DFT results

We ran HSE06 on r²SCAN geometries on a Ga atom (bonded to 4 O; 3.60 Å from the defect) at interstitial H (charge +1; as a hydroxyl; nearest metals Zn at 2.5 Å, Zn at 2.5 Å, In at 2.8 Å, Zn at 3.4 Å and In at 3.5 Å) in amorphous InGaZnO4 of low density (5.53 g/cm³) (remark: such values missed their lab check; a learned potential made the glass) and found that its nuclear quadrupole coupling constant C_Q of ⁷¹Ga is -23.5 MHz. When a Ga atom (bonded to 5 O at 1.90 to 1.95 Å) in amorphous 2:1:2 indium-gallium-zinc oxide (non-defective cell, melt-quench realization 3) is calculated with LAK on r²SCAN geometries (remark: such values missed their lab check; a learned potential made the glass), the nuclear quadrupole coupling constant C_Q of ⁷¹Ga is 19.0 MHz. When a Ga atom (bonded to 4 O at 1.82 to 1.99 Å) in amorphous In-Ga-Zn oxide (In:Ga:Zn = 1:3:2) (defect-free, quenched sample 5) is calculated with r2SCAN meta-GGA (remark: such values missed their lab check; a learned potential made the glass), the nuclear quadrupole coupling constant C_Q of ⁷¹Ga is 25.3 MHz and the electric field gradient asymmetry parameter is 0.76. When a Ga atom (bonded to 5 O; to 4 O without the defect; 3.21 Å from the defect) at interstitial H (charge -1; as H on metal; nearest metals Ga at 1.5 Å, In at 1.9 Å, In at 3.1 Å, Ga at 3.2 Å and Ga at 3.2 Å) in amorphous In-Ga oxide (In:Ga = 1:1) is calculated with LAK on r²SCAN geometries (remark: such values missed their lab check; a learned potential made the glass; usually not the lowest form at this charge; the sign means little, as η is near 1), the nuclear quadrupole coupling constant C_Q of ⁷¹Ga is 15.3 MHz. When a Ga atom (bonded to 4 O; 2.35 Å from the defect) at interstitial H (charge +1; as a hydroxyl; nearest metals Ga at 2.4 Å, Ga at 2.5 Å, Ga at 2.5 Å, Ga at 2.7 Å and Ga at 2.8 Å) in amorphous Ga2O3 is calculated with HSE06 on r²SCAN geometries (remark: such values missed their lab check; a learned potential made the glass), the nuclear quadrupole coupling constant C_Q of ⁷¹Ga is -18.2 MHz. We ran HSE06 on r²SCAN geometries on a Ga atom (bonded to 5 O at 1.91 to 2.07 Å) in amorphous In-Ga mixed oxide with a molar In-to-Ga ratio of 1:5 (non-defective cell, melt-quench realization 1) (remark: such values missed their lab check; a learned potential made the glass) and found that its nuclear quadrupole coupling constant C_Q of ⁷¹Ga is 15.8 MHz. We ran HSE06 on r²SCAN geometries on a Ga atom (bonded to 6 O at 1.87 to 2.24 Å) in amorphous 2:1:1 indium-gallium-zinc oxide (non-defective cell, melt-quench realization 1) (remark: such values missed their lab check; a learned potential made the glass) and found that its nuclear quadrupole coupling constant C_Q of ⁷¹Ga is 8.4 MHz. When a Ga atom (bonded to 6 O; 2.64 Å from the defect) at interstitial H (charge -1; as a hydroxyl; nearest metals Ga at 2.4 Å, In at 2.5 Å, Ga at 2.6 Å, In at 2.6 Å and In at 2.7 Å) in amorphous In-Ga mixed oxide with a molar In-to-Ga ratio of 2:1 is calculated with LAK on r²SCAN geometries (remark: such values missed their lab check; a learned potential made the glass; metals trap two of the electrons, and in HSE06 such forms are almost never as stable as charge +1), the nuclear quadrupole coupling constant C_Q of ⁷¹Ga is 11.8 MHz. When a Ga atom (bonded to 4 O at 1.81 to 1.87 Å) (the higher in coupling of 2 such) in amorphous 4:2:3 indium-gallium-zinc oxide (non-defective cell, melt-quench realization 1) is calculated with HSE06 on r²SCAN geometries (remark: such values missed their lab check; a learned potential made the glass), the nuclear quadrupole coupling constant C_Q of ⁷¹Ga is 13.5 MHz. We ran r²SCAN with semicore states on a Ga atom (bonded to 5 O at 1.91 to 2.01 Å) in amorphous Ga-Zn oxide (Ga:Zn = 1:1) (defect-free, quenched sample 2) (remark: such values missed their lab check; a learned potential made the glass) and found that its nuclear quadrupole coupling constant C_Q of ⁷¹Ga is -22.4 MHz. We ran LAK on r²SCAN geometries on a Ga atom (bonded to 4 O at 1.79 to 1.87 Å) in amorphous In-Ga-Zn oxide (In:Ga:Zn = 2:2:1) (defect-free, quenched sample 1) (remark: such values missed their lab check; a learned potential made the glass) and found that its nuclear quadrupole coupling constant C_Q of ⁷¹Ga is 14.8 MHz. We ran HSE06 on r²SCAN geometries on a Ga atom (bonded to 4 O; 3.52 Å from the defect) at an O vacancy holding one H (charge +1; as H on metal; the missing O was bonded to 1 In, 1 Ga and 1 Zn; nearest metals Ga at 1.7 Å, Zn at 1.9 Å, In at 2.9 Å, Zn at 3.5 Å and Ga at 3.5 Å) in amorphous 1:2:1 indium-gallium-zinc oxide (remark: such values missed their lab check; a learned potential made the glass; includes a lasting rearrangement of the glass) and found that its nuclear quadrupole coupling constant C_Q of ⁷¹Ga is 8.1 MHz. We ran r2SCAN meta-GGA on a Ga atom (bonded to 5 O; 3.41 Å from the defect) at interstitial H (charge +1; as a hydroxyl; nearest metals Ga at 2.4 Å, Ga at 2.7 Å, In at 2.7 Å, Zn at 2.8 Å and Ga at 2.9 Å) in amorphous 2:3:1 indium-gallium-zinc oxide (remark: such values missed their lab check; a learned potential made the glass) and found that its nuclear quadrupole coupling constant C_Q of ⁷¹Ga is 17.8 MHz and its electric field gradient asymmetry parameter is 0.51. When a Ga atom (bonded to 4 O; 3.30 Å from the defect) at interstitial H (charge -1; as a hydroxyl; nearest metals Zn at 2.4 Å, Zn at 2.5 Å, In at 2.6 Å, In at 2.6 Å and In at 3.1 Å) in amorphous 5:1:6 indium-gallium-zinc oxide is calculated with LAK on r²SCAN geometries (remark: such values missed their lab check; a learned potential made the glass; it may ionize in a larger cell; metals trap two of the electrons, and in HSE06 such forms are almost never as stable as charge +1; includes a lasting rearrangement of the glass), the nuclear quadrupole coupling constant C_Q of ⁷¹Ga is 24.8 MHz. We ran r2SCAN meta-GGA on a Ga atom (bonded to 4 O at 1.83 to 1.88 Å) in amorphous 3:2:1 indium-gallium-zinc oxide (non-defective cell, melt-quench realization 1) (remark: such values missed their lab check; a learned potential made the glass) and found that its nuclear quadrupole coupling constant C_Q of ⁷¹Ga is 17.7 MHz and its electric field gradient asymmetry parameter is 0.64. We ran r2SCAN meta-GGA on a Ga atom (bonded to 4 O and 1 H; to 4 O without the defect; 2.04 Å from the defect) at interstitial H (charge -1; as H on metal; nearest metals In at 1.8 Å, Ga at 2.0 Å, Ga at 2.6 Å, Zn at 2.8 Å and In at 3.4 Å) in amorphous 5:1:3 indium-gallium-zinc oxide (remark: such values missed their lab check; a learned potential made the glass; usually not the lowest form at this charge) and found that its nuclear quadrupole coupling constant C_Q of ⁷¹Ga is 14.1 MHz and its electric field gradient asymmetry parameter is 0.25. We ran LAK on r²SCAN geometries on a Ga atom (bonded to 4 O at 1.80 to 1.86 Å) in amorphous 3:1:1 indium-gallium-zinc oxide (non-defective cell, melt-quench realization 1) (remark: such values missed their lab check; a learned potential made the glass) and found that its nuclear quadrupole coupling constant C_Q of ⁷¹Ga is -14.2 MHz. When a Ga atom (bonded to 4 O at 1.79 to 1.87 Å) in amorphous Ga-Zn mixed oxide with a molar Ga-to-Zn ratio of 5:1 (non-defective cell, melt-quench realization 2) is calculated with r2SCAN meta-GGA (remark: such values missed their lab check; a learned potential made the glass), the nuclear quadrupole coupling constant C_Q of ⁷¹Ga is -18.0 MHz and the electric field gradient asymmetry parameter is 0.85. When a Ga atom (bonded to 4 O; 2.55 Å from the defect) at interstitial H (charge -1; as a hydroxyl; nearest metals In at 2.4 Å, In at 2.5 Å, Ga at 2.6 Å, Zn at 2.7 Å and Zn at 2.8 Å) in amorphous 3:1:2 indium-gallium-zinc oxide is calculated with HSE06 on r²SCAN geometries (remark: such values missed their lab check; a learned potential made the glass; metals trap two of the electrons, and in HSE06 such forms are almost never as stable as charge +1), the nuclear quadrupole coupling constant C_Q of ⁷¹Ga is -12.8 MHz. When a Ga atom (bonded to 4 O; 3.23 Å from the defect) at an O vacancy (charge +2; the missing O was bonded to 1 Ga and 2 Zn; nearest metals Zn at 2.0 Å, Ga at 2.0 Å, Zn at 2.5 Å, Zn at 3.2 Å and Ga at 3.2 Å) in amorphous Ga-Zn mixed oxide with a molar Ga-to-Zn ratio of 1:5 is calculated with r2SCAN meta-GGA (remark: such values missed their lab check; a learned potential made the glass), the nuclear quadrupole coupling constant C_Q of ⁷¹Ga is 26.0 MHz and the electric field gradient asymmetry parameter is 0.58. We ran LAK on r²SCAN geometries on a Ga atom (bonded to 5 O; 3.48 Å from the defect) at an O vacancy holding one H (charge +1; as H on metal; the missing O was bonded to 1 In and 2 Ga; nearest metals Ga at 1.9 Å, Ga at 2.0 Å, In at 2.3 Å, In at 3.3 Å and Ga at 3.5 Å) in amorphous In-Ga mixed oxide with a molar In-to-Ga ratio of 1:2 (remark: such values missed their lab check; a learned potential made the glass; the sign means little, as η is near 1) and found that its nuclear quadrupole coupling constant C_Q of ⁷¹Ga is -9.0 MHz.